We ran r²SCAN on LiKSiP2 (No. 12) and found that its electron DOS mass mde is 1.0 m_0, its conduction band effective density of states Nc at 300 K is 2.6e+19 cm⁻³, its energy separation between the two lowest conduction bands is 0.51 eV, its mh* is 0.70 m_0, its valence-band density-of-states effective mass is 1.9 m_0 and its effective DOS Nv (T = 300 K) is 6.4e+19 cm⁻³.

When CaMg14FeO16 (Pmmm) is calculated with r²SCAN+U, the Bader volume averaged over Ca sites is 9.7 Å3, the Bader volume averaged over Mg sites is 4.6 Å3, the Bader volume averaged over Fe sites is 8.9 Å3 and the Bader volume averaged over O sites is 14.2 Å3.

When KCsS3 (No. 36) is calculated with r²SCAN+rVV10, the energy spacing of the two uppermost valence bands is 0.00 eV.

When WRhIr (P21/m) is calculated with r²SCAN, the CIELAB lightness L* is 83, the CIE 1976 a* coordinate is -2, the b* is -1 and the CIELAB chroma C* is 2.

We ran r²SCAN+rVV10 on CdCa2As2 (No. 36) and found that its hydrostatic bulk modulus is 45.2 GPa.

When SnGa7In2 (No. 65) is calculated with r²SCAN, the indium 5s occupation number per atom is 1.2, the normalized first moment of the occupied In 5s projected density of states about EF is -4.93 eV, the indium 5p occupation number per atom is 1.6, the normalized first moment of the occupied In 5p projected density of states about EF is -3.39 eV, the gallium 4s occupation number per atom is 1.2 and the normalized first moment of the occupied Ga 4s projected density of states about EF is -5.65 eV.

When RuAg3O4 (No. 2) is calculated with r²SCAN, the CBM effective mass is 4.30 m_0.

We ran r²SCAN on SnTlF7 (No. 14) and found that its NN Sn–F separation is 1.96 Å and its NN Tl–F separation is 2.17 Å.

We ran r²SCAN on Ag2Pd7Ba3 (No. 166) and found that its Bader volume averaged over Ba sites is 23.8 Å3, its Bader volume averaged over Pd sites is 20.4 Å3 and its Bader volume averaged over Ag sites is 18.6 Å3.

We ran r²SCAN on PuCe3Ca2N6 (No. 12) and found that its cerium 5d occupation number per atom is 1.6, its normalized first moment of the occupied Ce 5d projected density of states about EF is -3.04 eV, its cerium 4f occupation number per atom is 1.0, its normalized first moment of the occupied Ce 4f projected density of states about EF is -1.43 eV, its plutonium 6d occupation number per atom is 1.6 and its normalized first moment of the occupied Pu 6d projected density of states about EF is -3.03 eV.

When PdRuLa3 (No. 2) is calculated with r²SCAN, the Drude plasma frequency is 2.41 eV, the square root of the mean-square Fermi velocity is 2.89 ×10⁵ m/s, the ρλ is 25.9 ×10⁻¹⁶ Ω m², the minimum unscreened plasma frequency is 2.20 eV, the highest plasma frequency ωp in any direction is 2.60 eV and the ρλ product along the best axis is 22.5 ×10⁻¹⁶ Ω m².

We ran r²SCAN+U+rVV10 on MnCdRbCl5 (No. 15) and found that its EFG Vzz (Rb) is 4.05 ×10²¹ V/m², its η of the EFG at Rb is 0.34, its modulus of the rubidium nuclear quadrupole coupling e²Qq/h is 13.1 MHz, its max. NQR freq. (Rb) is 6.66 MHz, its EFG Vzz (Cd) is -8.50 ×10²¹ V/m² and its η of the EFG at Cd is 0.36.